{"formula": "clean (0001) surface of ruthenium", "case": "gain peak (mostly the C-O stretch of O bonded to C and Cu) in the infrared difference spectrum (after less before, reacting groups only, field normal to the surface, 20 cm-1 line width) of the step Cu(acac)2 → Cu(acac)* + acac*, 1.0 nm² cell", "xc": "r2SCAN+rVV10", "remark": "not checked against measurements; the product may have lower forms", "gain in integrated IR intensity per cell, taken as that of one line of matching height [km/mol]": 7.7}
{"formula": "OH-terminated amorphous SiO2 (4.1 OH nm⁻²)", "case": "gain peak (mostly the bend of OH bonded to Si; the higher in wavenumber of 2 such) in the infrared difference spectrum (after less before, reacting groups only, field normal to the surface, 20 cm-1 line width) of the step O-H* + SiMe3(NC4H8) → O-SiMe2(NC4H8)* + CH4, 1.5 nm² cell", "xc": "r2SCAN+rVV10", "remark": "not checked against measurements; one small patch, and a learned potential made the glass; the product may have lower forms", "gain in integrated IR intensity per cell, taken as that of one line of matching height [km/mol]": 51}
{"formula": "(0001) surface of β-Si3N4 bearing 6.0 NH2 and 6.0 NH per square nanometer", "case": "gain peak (mostly the N-H stretch of hydrogen-bonded NH bonded to two Si) in the infrared difference spectrum (after less before, reacting groups only, field normal to the surface, 20 cm-1 line width) of the step N-H* + HfI4 → N-HfI3* + HI, 1.5 nm² cell", "xc": "r2SCAN+rVV10", "remark": "not checked against measurements; the product may have lower forms", "gain in integrated IR intensity per cell, taken as that of one line of matching height [km/mol]": 36}